First-principles data

At the HSE06 ΔSCF on r²SCAN geometries level, an In atom (neighbours O at 2.06, 2.08, 2.10 and 2.10 Å; nearest metal Ga at 3.19 Å; 3.4 Å from the defect) at interstitial H (charge +1; as a hydroxyl; nearest metals Ga at 2.4 Å, Zn at 2.6 Å, Ga at 2.7 Å, Ga at 3.3 Å and In at 3.4 Å) in amorphous In-Ga-Zn-O (In:Ga:Zn = 1:2:1) (remark: not checked against measurements; a learned potential made the glass; without the cell's charged background, about 0.2 eV higher per unit of positive charge) shows a core-level In 3d binding-energy shift (relative to its element's mean in the defect-free film) of 1.05 eV.

At the PBEsol on r²SCAN geometries level, Be impurity in trigonal Nb2N [P-31m] (element-rich limits at μ_i = μ_i(pure element) or where a vacancy formation energy reaches zero, other compounds neglected) (remark: not checked against measurements) shows an equilibrium activation energy of diffusion as an interstitial, from its most stable site (Nb-rich) of 3.01 eV and an equilibrium activation energy of diffusion as an interstitial, from its most stable site (N-rich) of 3.29 eV.

According to LAK on r²SCAN geometries, an O atom (bonded to 2 Ga and 1 Zn; 2.67 Å from the defect) at an O vacancy with one H 4.0 Å away (charge +1; as H on metal; the missing O was bonded to 3 Ga; the metals nearest to the vacant site are Ga at 1.7 Å, Ga at 2.1 Å, Ga at 2.4 Å, Ga at 3.0 Å and Ga at 3.4 Å) in amorphous GaZnO_x (Ga/Zn = 5/1) (remark: such values missed their lab check; a learned potential made the glass; includes a lasting rearrangement of the glass) has a quadrupole coupling C_Q of ¹⁷O of -5.30 MHz.

At the GGA-PBEsol level, W at the Σ7 (321)[-111] symmetric tilt grain boundary in fcc Rh (1.23 solute atoms per nm²) (remark: the same calculation in r2SCAN missed its lab check; the solute's site lies off the boundary plane) shows a segregation energy from its most stable site in bulk Rh (negative if bound) (most stable site) of -0.01 eV.

At the RPBE on rescaled r²SCAN geometries level, interstitial S in cubic RhAl [Pm-3m] (in equilibrium with S2 at 1 bar, compound phases excluded) (remark: not checked against measurements; the small cell strains the interstitial, raising its energy) shows a log10 of the solubility in S atoms per host atom (100 °C) of -68.4, a log10 of the solubility in S atoms per host atom (400 °C) of -39.9 and a log10 of the solubility in S atoms per host atom (800 °C) of -26.6.

According to HSE06 on r²SCAN geometries, a recoiling Ga atom in GaP [F-43m] (bonded to 4 P, 144-atom cell at 0 K, kicked along [0.27 -0.77 1], 48° from pointing at a bonded neighbour, on a line that passes 0.9 Å from the Ga atom 3.8 Å ahead, one trajectory after a recoil of 13.1 eV) (remark: not checked against measurements) has a potential energy over the perfect crystal's (at the trajectory's highest frame) of 10.23 eV.

According to r²SCAN, a free-standing 0.56 nm diameter [111] nanowire of OsSi [Pm-3m] (10 atoms per repeat, as Os5Si5, 300 K, current along the wire) (remark: not checked against measurements; partly reconstructed from the ideal cut; magnetic here, unlike the bulk, perhaps spuriously; its moments gain little, and may vanish with more k-points) has a ballistic conductance of 1.59 G₀, a ballistic conductance per cross-sectional area of 0.493 ×10¹⁵ S/m², a ratio to the bulk's ballistic conductance per area of 1.05, a ratio to the bulk's conductivity (at the same constant relaxation time) of 0.400 and a share of the ballistic conductance in the majority spin channel of 36 %.

At the rev-vdW-DF2//r²SCAN+rVV10 level, the reaction GaCl3(g) → GaCl2* + Cl* (dissociative adsorption; GaCl2 goes to the As atom and Cl to the Ga atom) at two bonded surface atoms (bare Ga and bare As) on (2×2) reconstruction of clean GaAs(111)A (1.66 nm² slab cell) (remark: r2SCAN+rVV10 missed its lab check on barriers) shows an activation barrier (from the adsorbed state) of 0.13 eV and a transition-state energy (relative to the separated reactants) of -1.39 eV.

According to HSE, Si on Hf's site next to interstitial H in HfZrO4 [Pc] (polar orthorhombic phase, Hf and Zr in alternate (001) planes, charge 0, spin 1/2, about C1 symmetry, nucleus: O with 1 Si at 1.64 Å, 1 Hf at 2.21 Å and 1 Zr at 2.22 Å, 1.64 Å from the atom with the most spin) (remark: this charge is never the stable one) has a principal ¹⁷O hyperfine value (smallest in size) of -44.3 MHz, a principal ¹⁷O hyperfine value (middle in size) of -45.2 MHz, a principal ¹⁷O hyperfine value (largest in size) of -82.0 MHz and a core-polarization part of the isotropic ¹⁷O hyperfine coupling of 9.21 MHz.

At the optB88-vdW//rev-vdW-DF2 level, the reaction (Cp)* → cyclo[CCHCHCHCH]* + H* on Al-terminated D023-ZrAl3(110) (remark: not checked against measurements) shows a reaction energy (each species adsorbed separately) of 0.25 eV.

At the DFT-LDA level, perovskite CaTiO3 with 2 K on the Ca site and 2 Ta on the Ti site in 8 formula units (Cc (No. 9), one stress-free SQS cell, pseudocubic setting with a ≤ b ≤ c) (remark: not checked against measurements) shows a lattice constant a of 3.819 Å, a lattice constant b of 3.819 Å, a lattice constant c of 3.833 Å and a volume per formula unit of 55.92 Å³.

According to HSE, an O dangling bond (backed by one Si) with F in place of the O near the interface of SiO2 on Si0.5Ge0.5(001) strained to Si (5.5 Å into the a-SiO2 from interface 1) (remark: one site in one model) has a net spin moment (charge state 0) of 0.00 μB, a length of the F atom's shortest bond, to Si (charge state 0) of 1.577 Å and an intrinsic atomic orbital (IAO) charge of the F atom (charge state 0) of -0.55 e.

At the LAK with a full core hole on r²SCAN geometries level, an O atom (neighbours Zn at 2.02 Å (which has 4 O), Zn at 2.04 Å (5 O), Zn at 2.05 Å (4 O), In at 2.20 Å (6 O), Zn at 2.28 Å (5 O)) in amorphous InZnO_x (In/Zn = 1/5) (undefected host, quenched structure no. 5, broadening width 1 eV, energies corrected to reproduce the experimental peak in ZnO) (remark: not checked against measurements; a learned potential made the glass) shows a peak cross-section of the O K-edge absorption (1st of 2 peaks) of 1.03 Mb and a peak cross-section of the O K-edge absorption (2nd of 2 peaks) of 1.12 Mb.

According to r²SCAN, an In atom (with a share of the trapped electrons; neighbours O at 2.15, 2.15, 2.20, 2.28 and 2.33 Å; nearest metal In at 2.96 Å; 3.13 Å from the defect) at interstitial H (charge -1; as a hydroxyl; nearest metals Ga at 2.4 Å, In at 2.6 Å, In at 2.7 Å, In at 2.8 Å and In at 2.9 Å) in amorphous InGaO_x (In/Ga = 3/1) (remark: a learned potential made the glass; metals trap two of the electrons, and in HSE06 such forms are almost never as stable as charge +1; includes a lasting rearrangement of the glass) has a gain of s electrons in the atom's sphere (relative to the same atom without the defect) of 0.05.

At the r²SCAN-D4/SMD//B3LYP-D4 level, the Zr-N bond-breaking reaction in wet etching of an oxidized zirconium nitride surface (modeled as the cluster ZrF3-NH2) by aqueous HF (with 3 extra explicit water molecules and 1 M etchant, route where the new group first attaches to the metal) (remark: this method missed its lab check; includes the metal's uptake of water; the metal may hold too few waters) shows a Gibbs energy of the reactant complex relative to the separated reactants (25 °C) of -145.1 kJ/mol, a Gibbs energy of the first transition state relative to the separated reactants (Zr-F forms and H transfer, 25 °C) of -107.4 kJ/mol, a Gibbs energy of the intermediate relative to the separated reactants (with the bond whole and a new group other than water on the metal, 25 °C) of -177.0 kJ/mol, a Gibbs energy of the second transition state relative to the separated reactants (Zr-N breaks, 25 °C) of -137.1 kJ/mol and a Gibbs energy of the product complex relative to the separated reactants (25 °C) of -186.3 kJ/mol.

At the ωB97M-V/C-PCM//B3LYP-D4 with no outer waters level, [VO2(C3H4O4)(H2O)3]⁺(aq) + C3H4O4(aq) ⇌ [VO(C3H3O4)(C3H4O4)(OH)]⁺(aq) + 3 H2O (ligand, in any protonation state: malonate) (remark: not checked against measurements, and ωB97M-V/SMD's mean absolute error on binding constants is 9.3 log units) shows a log10 of the equilibrium constant at 25 °C of -1.3.